{"formula": "Ba2Fe3O8", "sg": "P-1, No. 2", "case": "evaluated at temperature T = 600 K", "xc": "r2SCAN+U", "cubic-to-harmonic force ratio in percent at classical thermal displacements": 24, "percentage of the inverse lifetime of heat-carrying phonons due to four-phonon collisions": 14, "percentage contribution of tunneling to thermal conductivity": 27}
{"formula": "Ca2Al2Se5", "sg": "P-3m1, No. 164", "case": "evaluated at temperature T = 300 K", "xc": "r2SCAN+rVV10", "grain-interior phonon thermal conductivity parallel to a at 100 nm grain size [W/m·K]": 7.2, "b-axis κ_ph within one 100 nm crystallite [W/m·K]": 7.2, "single-grain lattice thermal conductivity κ_l (c axis, 100 nm grain) [W/m·K]": 0.57}